Computed values

Calculations on GaAlAs2 (#156) with PET-OMAD-S (machine-learned potential) yield an elastic constant C44 of 29.49 GPa, a Poisson's ratio (Hill average) of 0.277, a Vickers hardness (empirical estimate) of 5.377 GPa, a longitudinal speed of sound in a polycrystal of 5.071 km/s, a transverse speed of sound in a polycrystal of 2.818 km/s and an elastic Debye temperature of 329.4 K.